Simulation summary

When the reaction Si3H8(g) + H* → SiH3* + Si2H6(g) (exchange with a surface group; the molecule's Si atom gives one of its own H atoms to the leaving group, and takes the surface's) at a surface Si atom on H-covered Si(001)-2×1, with one P atom just under the site (2.36 nm² cell) is calculated with r2SCAN+rVV10, the ΔE_ZPE of adsorption, prior to reaction is 0.04 eV.

When substitutional Ta_Hf defect at the (010) 180° domain wall of Pca2_1 HfO2 (with the tetragonal pattern kept and the polar layers in register, charge +1, defect at (0, 0, 0) of the non-polar parent's cell, one defect per 53 Å² of wall, wall moving with oxygen staying in its cation tetrahedron) is calculated with r2SCAN+rVV10 (remark: not checked against measurements), the clean-wall barrier for an equal wall area is 0.264 eV.

When a surface Si atom (bonded to 3 N, and to Cl of the adsorbate; 0.2 Å below the adsorbate-free surface's top heavy atom) beside reacted SiMe3Cl (split into C3H8Si (on N and Si), H (on N) and Cl (on Si)) on pristine β-Si3N4(0001) (coverage 0.67 per nm²) is calculated with HSE06 ΔSCF on r2SCAN+rVV10 geometries (remark: its lab check passed, but had no case like this; the surface is metastable, as it has a lower form; other products may be lower), the Si 2p3/2 XPS binding energy referred to the vacuum level of the surface before adsorption and calibrated to a single measured peak is 107.62 eV and the silicon 2p3/2 core-electron binding energy shift (ΔCEBE) from the same level in the substrate is 0.81 eV.

When wz-AlN with a cation-site Sc concentration of 8.33% ((0001) film at -2% biaxial strain, one quasi-random Al44Sc4N48 cell, uniform polarization reversal through the layered hexagonal structure) is calculated with GGA-PBEsol (remark: not checked against measurements), the barrier height for polarization switching is 504.6 meV per formula unit and the energy of the switched state referenced to the as-built state, dopants staying on the same sites is 0.0 meV per formula unit.